AM05 predicts that GeHf2N4 (#11) (remark: doubtful: it includes the strain energy of another functional's geometry) has an energy of formation of -1.17 eV/atom.

PET-OMat-S (machine-learned potential) predicts that WMo2Pt6 (#12) has an energy of formation of -0.37 eV/atom.

PBE predicts that HfTa5C6 (P-3m1) (remark: doubtful: it includes the strain energy of another functional's geometry) has an energy of formation of -0.76 eV/atom.

PBEsol gives Ca6MnN5 (P63/mcm) (spins ferromagnetic) an energy of formation of -0.96 eV/atom.

LDA predicts that NaK3H4 (#47) has an energy of formation of -0.37 eV/atom.

LDA gives InPbTe (#166) an energy of formation of -0.10 eV/atom.

PET-MAD-S 1.6 (machine-learned potential) gives SnSi6C7 (#160) an energy of formation of -0.09 eV/atom.

r2SCAN gives W2Cr (#164) (remark: doubtful: it includes the strain energy of another functional's geometry) an energy of formation of 0.59 eV/atom.

PBE gives ZnTe (#181) an energy of formation of -0.31 eV/atom. Experiment gives ZnTe (F-43m) a formation enthalpy of -30 kcal/mol (298 K).

r2SCAN predicts that PdPtGeSi (#31) (remark: doubtful: it includes the strain energy of another functional's geometry) has an energy of formation of -0.54 eV/atom.

PET-OMat-S (machine-learned potential) gives CdZnSe2 (P3m1) an energy of formation of -0.64 eV/atom.

SCAN predicts that SnGeSeTe (#160) (remark: doubtful: it includes the strain energy of another functional's geometry) has an energy of formation of -0.19 eV/atom.

LDA gives ReO3 (#182) an energy of formation of -1.88 eV/atom. Measurements on ReO3 (Pm-3m) find a formation enthalpy of -620 kJ/mol (298 K).

r2SCAN+D3(BJ) gives AlB3P4 (C2/m) an energy of formation of -0.03 eV/atom.

MACE-MPA-0+D3(BJ) (machine-learned potential) predicts that Cs2BiSbO4 (#1) has an energy of formation of -1.62 eV/atom.

LDA predicts that Cu2AsCl (#99) (remark: doubtful: it includes the strain energy of another functional's geometry) has an energy of formation of -0.09 eV/atom.